{"formula": "a-InGaZnO₄ model prepared by cooling at 3 K/ps", "case": "O atom (bonded to 3 In and 1 Ga; 3.15 Å from the defect) at an O vacancy (charge +2; the missing O was bonded to 1 In, 1 Ga and 1 Zn; nearest metals Ga at 2.2 Å, In at 2.3 Å, Zn at 2.3 Å, Zn at 2.7 Å and Zn at 3.2 Å)", "xc": "r²SCAN", "remark": "not checked against measurements; a learned potential made the glass; without the cell's charged background, about 0.2 eV higher per unit of positive charge; with the core hole its sign may differ", "initial-state oxygen 1s core-electron binding energy minus its mean value in the film without defects [eV]": 0.55, "change in the atom's initial-state O 1s binding energy on introducing the defect [eV]": 0.14}